| formula | symmetry | system | functional | remark | result |
|---|---|---|---|---|---|
| IGZO | P2/m | substitutional cobalt on the gallium site (CoGa), Ga and Zn ordered in rows, charge 0, spin 2, about Cs symmetry, nucleus: O with 1 Co at 1.98 Å and 3 In at 2.20 to 2.22 Å, 1.98 Å from the atom with the most spin | r2SCAN on HSE06 geometries | in a test radical the isotropic part was over 25% off the all-electron value | ¹⁷O A_iso -17.2 MHz; ¹⁷O axial hyperfine parameter b with A∥ = a + 2b -3.55 MHz |
| monoclinic hafnium oxide | P2_1/c | substitutional nitrogen on the oxygen site paired with substitutional nitrogen on the oxygen site (NO–NO), charge +3, spin 1/2, on the O site with 3 Hf at a mean 2.08 Å and the O site with 3 Hf at a mean 2.08 Å, about C1 symmetry, nucleus: O with 4 Hf at 2.09 to 2.35 Å, 2.71 Å from the atom with the most spin | DD-PBE0 on HSE06 geometries | - | ¹⁷O A_iso -3.98 MHz; ¹⁷O axial hyperfine parameter b with A∥ = a + 2b -1.57 MHz; e²qQ/h for ¹⁷O 0.68 MHz; local spin population from Voronoi analysis 0.009 electrons |
| alpha-quartz silica | - | substitutional platinum on the silicon site (PtSi), charge +1, spin 1/2, about C2 symmetry, nucleus: O with 2 Si at 1.60 to 1.61 Å, 4.27 Å from the atom with the most spin, mean of 2 alike | PBEsol on HSE06 geometries | the ground state is unsure | ¹⁷O A_iso -3.58 MHz; ¹⁷O axial hyperfine parameter b with A∥ = a + 2b -3.65 MHz; e²qQ/h for ¹⁷O -4.72 MHz; local spin population from Voronoi analysis 0.021 electrons |
| HfSiO4 | I41/amd | vacancy of Si, charge 0, spin 1, about C1 symmetry, nucleus: O with 2 Hf at 1.97 Å, 2.38 Å from the atom with the most spin | HSE06 | a lower, rearranged state exists; the state is in doubt | ¹⁷O A_iso -9.18 MHz; ¹⁷O axial hyperfine parameter b with A∥ = a + 2b -4.88 MHz; e²qQ/h for ¹⁷O -1.22 MHz; EFG asymmetry (Vxx − Vyy)/Vzz 0.21; local spin population from Voronoi analysis 0.059 electrons; net s-electron spin within the atom's projector augmented-wave sphere 0.003 electrons |
| bixbyite In2O3 | Ia-3 | N on O's site next to Si on In's site, charge +3, spin 1/2, on the In site with 6 O at a mean 2.19 Å, about C1 symmetry, nucleus: O with 1 Si at 1.82 Å and 3 In at 2.20 to 2.33 Å, 2.7 Å from the atom with the most spin | HSE06 | - | ¹⁷O A_iso -10.9 MHz; ¹⁷O axial hyperfine parameter b with A∥ = a + 2b -4.36 MHz; e²qQ/h for ¹⁷O -2.94 MHz; EFG asymmetry (Vxx − Vyy)/Vzz 0.74; local spin population from Voronoi analysis 0.025 electrons; net s-electron spin within the atom's projector augmented-wave sphere 0.001 electrons |
| anatase titanium dioxide | I4_1/amd | hydrogen at an interstitial site paired with substitutional nitrogen on the oxygen site (H_i–N_O), charge +1, spin 1/2, about Cs symmetry, nucleus: O with 3 Ti at 1.92 to 2.05 Å, 2.55 Å from the atom with the most spin, mean of 2 alike | HSE06 | this charge is never the stable one | ¹⁷O A_iso -14.6 MHz; ¹⁷O axial hyperfine parameter b with A∥ = a + 2b -8.91 MHz; e²qQ/h for ¹⁷O 2.05 MHz; EFG asymmetry (Vxx − Vyy)/Vzz 0.74; local spin population from Voronoi analysis 0.052 electrons; net s-electron spin within the atom's projector augmented-wave sphere 0.002 electrons |
| monoclinic zirconia | P2_1/c | vacancy on the zirconium sublattice paired with a vacancy on the oxygen sublattice (VZr–VO), charge -1, spin 1/2, on the O site with 3 Zr at a mean 2.09 Å, about C1 symmetry, nucleus: O with 2 Zr at 1.93 to 2.00 Å, 2.82 Å from the atom with the most spin | DD-PBE0 on HSE06 geometries | this charge is never the stable one | ¹⁷O A_iso -8.36 MHz; ¹⁷O axial hyperfine parameter b with A∥ = a + 2b -5.12 MHz; e²qQ/h for ¹⁷O 1.08 MHz; local spin population from Voronoi analysis 0.029 electrons |
| β-gallium oxide | - | vacancy on the gallium sublattice paired with substitutional nitrogen on the oxygen site (VGa–NO), charge +3, spin 1/2, on the Ga site with 4 O at a mean 1.84 Å and the O site with 3 Ga at a mean 1.91 Å, about Cs symmetry, nucleus: O with 1 N at 1.33 Å and 1 Ga at 1.98 Å, 1.33 Å from the atom with the most spin, mean of 2 alike | r2SCAN on HSE06 geometries | in a test radical the isotropic part was over 25% off the all-electron value | ¹⁷O A_iso -36.2 MHz; ¹⁷O axial hyperfine parameter b with A∥ = a + 2b -30.2 MHz |
| ordered Hf0.5Zr0.5O2 | Pc | substitutional lanthanum on the zirconium site (LaZr), polar orthorhombic phase, Hf and Zr in alternate (001) planes, charge +2, spin 3/2, about C1 symmetry, nucleus: O with 2 Hf at 2.08 to 2.09 Å, 1 O at 2.29 Å and 1 La at 2.43 Å, 4.4 Å from the atom with the most spin | r2SCAN on HSE06 geometries | a lower, rearranged state exists; the ground state is unsure; the defect's images may have set the spin's place; in a test radical the isotropic part was over 25% off the all-electron value | ¹⁷O A_iso -22.2 MHz; ¹⁷O axial hyperfine parameter b with A∥ = a + 2b -19.2 MHz |
| rock-salt magnesium oxide | - | vacancy on the oxygen sublattice (VO), charge +1, spin 1/2, about Oh symmetry, nucleus: O with 6 Mg at 2.10 to 2.11 Å, 3.57 Å from the atom with the most spin, mean of 24 alike | DD-PBE0 on HSE06 geometries | - | ¹⁷O A_iso -0.66 MHz; ¹⁷O axial hyperfine parameter b with A∥ = a + 2b -0.10 MHz; e²qQ/h for ¹⁷O -0.04 MHz; local spin population from Voronoi analysis 0.000 electrons |
| wurtzite ZnO | P63mc | vacancy of Zn, charge 0, spin 1, about Cs symmetry, nucleus: O with 3 Zn at 1.89 to 1.90 Å, 3.52 Å from the atom with the most spin | PBEsol on HSE06 geometries | - | ¹⁷O A_iso -1.64 MHz; ¹⁷O axial hyperfine parameter b with A∥ = a + 2b -2.64 MHz; e²qQ/h for ¹⁷O 3.88 MHz; local spin population from Voronoi analysis 0.062 electrons |
| α-alumina | R-3c | vacancy on the oxygen sublattice paired with a vacancy on the oxygen sublattice (VO–VO), charge -1, spin 1/2, about Ci symmetry, nucleus: O with 4 Al at 1.86 to 1.96 Å, 3.84 Å from the atom with the most spin, mean of 2 alike | HSE06 | - | ¹⁷O A_iso -14.9 MHz; ¹⁷O axial hyperfine parameter b with A∥ = a + 2b -1.18 MHz; e²qQ/h for ¹⁷O 2.41 MHz; EFG asymmetry (Vxx − Vyy)/Vzz 0.34; local spin population from Voronoi analysis 0.009 electrons; net s-electron spin within the atom's projector augmented-wave sphere 0.002 electrons |
| argutite (germanium dioxide) | - | substitutional nitrogen on the oxygen site (NO), charge +2, spin 1/2, about C1 symmetry, nucleus: O with 3 Ge at 1.84 to 1.90 Å, 2.47 Å from the atom with the most spin | HSE06 | this charge is never the stable one | ¹⁷O A_iso 0.41 MHz; ¹⁷O axial hyperfine parameter b with A∥ = a + 2b -2.71 MHz; e²qQ/h for ¹⁷O 7.75 MHz; EFG asymmetry (Vxx − Vyy)/Vzz 0.26; local spin population from Voronoi analysis 0.014 electrons; p-projected spin magnetization within the atom's PAW sphere 0.012 electrons |
| rutile tin dioxide | - | substitutional nitrogen on the oxygen site (NO), charge +2, spin 1/2, about C1 symmetry, nucleus: O with 3 Sn at 2.07 to 2.09 Å, 2.55 Å from the atom with the most spin | HSE06 | this charge is never the stable one | ¹⁷O A_iso -4.67 MHz; ¹⁷O axial hyperfine parameter b with A∥ = a + 2b -9.26 MHz; e²qQ/h for ¹⁷O 6.74 MHz; EFG asymmetry (Vxx − Vyy)/Vzz 0.25; local spin population from Voronoi analysis 0.048 electrons; net s-electron spin within the atom's projector augmented-wave sphere 0.001 electrons |